First-principles data

Formula & Symmetry & System & Theory & Remark & VBM depth below vacuum [eV] & observed \\
\hline
InGa2Al2As5 (11-20) surface & #160 & 6.1 Å thin film & DFT (PBE) & - & 5.08 & - \\
Bi3Sb3Se2STe6 & - & two-dimensional structure & HSE06@PBE & doubtful: the step to a band edge, which was taken from another method's bands, may not hold here & 5.14 & - \\
MgZnSSe (11-20) surface & #160 & 10.0 Å thin film & PBE+D3(BJ) & - & 5.89 & - \\
In4S5Se (1 0 0) surface & #5 & 19.5 Å thin film & vdW-DF-cx & - & 5.92 & - \\
α-PbO2-type germania (1 0 0) surface & - & 6.5 Å thin film & PBE+D3(BJ) & - & 8.26 & - \\
perovskite barium zirconium sulfide (1 0 0) surface & - & 14.2 Å thin film & HSE06@PBE & - & 6.51 & - \\
WMoO6 & #31 & two-dimensional structure, 3-layer-thick film & rVV10 & doubtful & 8.23 & - \\
Cd2ZnSeTe2 (0 1 0) surface & #44 & 4.4 Å thin film & PBE0@PBE & - & 6.10 & - \\
W2Mo2S7Se & Pm & sheet, 2 layers & PBE0@PBE & doubtful & 5.59 & - \\
zinc blende magnesium selenide (1 1 0) surface & #216 & 6.3 Å thin film & DFT (PBEsol) & - & 5.96 & - \\
aluminum antimonide (AlSb) & - & (1 1 0) surface plane, 15.2 Å thin film & LAK & - & 5.00 & ionisation energy 5.22 eV (single crystal, (110) face, 2e+17 carriers per cm³, 300 K, p-type, photoemission threshold) \\
anatase hafnia (1 1 0) surface & - & 7.1 Å thin film & r²SCAN+rVV10 & - & 6.24 & - \\
ScBiSb2Te6 & Pm & sheet, 2 layers & PBE+D3(BJ) & doubtful & 5.32 & - \\
PbSn4Te5 (1 1 0) surface & #139 & 6.4 Å thin film & RPBE & - & 4.13 & - \\
SnSiO4 (1 0 0) surface & #4 & 13.9 Å thin film & PBE+D3(BJ) & - & 8.05 & - \\
Cd2SSe (11-20) surface & #156 & 6.4 Å thin film & PBE+D3(BJ) & - & 5.94 & - \\